Calculated properties

## HgBr<sub>2</sub> (P-3m1), two-dimensional (2D) nanosheet, 4-layer slab
r2SCAN+D3(BJ) results
cleavage energy: 0.21 J m-2